| Crystal | Symmetry | System | Theory | Remark | Result |
|---|---|---|---|---|---|
| Al5GaP6 | Pmm2 | on the lattice of GaAl5As6 | DD-PBE0 | - | computed smallest direct gap 2.355 eV |
| Al2In3As3P2 | Cm | - | PET-OMAD-S (machine-learned potential) | - | polycrystalline shear wave velocity 2.557 km/s; θ_D from elastic constants 291.4 K |
| ZnTi2 | P-62m | - | HSEsol | doubtful: the cell's symmetry or starting geometry may have kept it from a lower structure | lowest ω_opt(Γ) (< 0 if imaginary) 117.9 cm-1 |
| AlNiGe | F-43m | at 4 GPa | DFT-PBEsol | without LO-TO splitting | highest-frequency Γ mode without LO–TO splitting 310 cm-1 |
| InZnAsSe | R3m | -0.5% biaxial strain in the (0001) plane | PBEsol+D3 | - | computed smallest direct gap 0.284 eV |
| Ni5Ta | F-43m | - | optB88-vdW | - | electronic DOS in a window of about ±0.2 eV centered on the Fermi energy 0.733 states/eV per atom |
| W2VC2N | Amm2 | on the lattice of NbW2C2N | hybrid DFT (HSE06) | - | electronic DOS in a window of about ±0.2 eV centered on the Fermi energy 0.075 states/eV per atom |
| CdBa2TeO6 | R-3 | - | DFT (r2SCAN) | - | average volume per atom 14.7 Å^3/atom |
| ScGa2AlN4 | P-4m2 | -2% biaxial strain in the (110) plane | PBE0 | - | computed smallest direct gap 4.616 eV |
| Al2La4O | I4/mmm | - | DFT-PBEsol | - | room-temperature resistivity 127.2 μΩ·cm |
| PbSrF6 | R-3 | - | SG4 | - | lowest ω_opt(Γ) (< 0 if imaginary) 39.14 cm-1 |
| Ga5N2P2As | R3m | on the lattice of Al5N2P2As | optB88-vdW | - | computed E_g 0.00 eV |
| RhMo3 | Pm-3n | - | DFT (r2SCAN) | - | Voigt-Reuss-Hill Poisson ratio ν_VRH 0.334; longitudinal wave speed c_L in a polycrystal 6.276 km/s; polycrystalline shear wave velocity 3.132 km/s; θ_D from elastic constants 421.8 K |
| Zn2HgBe3Te6 | P3m1 | - | DFT (r2SCAN) | - | average volume per atom 26.6 Å^3/atom |
| Sn2Cu2InAg3 | Amm2 | on the lattice of Ag3AuCu2Sn2 | DFT (LDA) | - | electronic DOS in a window of about ±0.2 eV centered on the Fermi energy 0.246 states/eV per atom |
| Y3SbBi2 | P-3m1 | - | hybrid DFT (HSE06) | - | lowest ω_opt(Γ) (< 0 if imaginary) 70.07 cm-1 |
| InGaAlSb3 | Cm | - | DFT (LDA) | - | alloy formation enthalpy from the Cm parent compounds Ga2AlSb3 and In2AlSb3 4.526 meV/atom |
| SnPdCa2 | P4/mmm | - | PET-OMAD-S (machine-learned potential) | - | incompressibility 47 GPa |
| MnSrF6 | R-3m | - | vdW-DF-C09 | doubtful: it includes the strain energy of another functional's geometry | formation energy per atom -3.24 eV per atom |
| RbCl2F | P4/mmm | +0.5% uniaxial strain along [100] | B3LYP | - | average volume per atom 29.0 Å^3/atom |
| Be2ZnSe3 | Cc | +2.4% biaxial strain in the (001) plane | PET-OMat-S (machine-learned potential) | - | average volume per atom 20.0 Å^3/atom |
| Al5GaSbAs5 | P3m1 | - | SevenNet-l3i5 (machine-learned potential) | - | incompressibility 59 GPa |
| Mg3BN3 | P63/mmc | +1.5% biaxial strain in the (0001) plane | rVV10 | - | strain energy per atom 3.585 meV/atom; mean in-plane normal stress in the tension-positive convention 2.934 GPa |
| Cu2Al3 | I4/mmm | - | DFT (r2SCAN) | - | average volume per atom 13.8 Å^3/atom |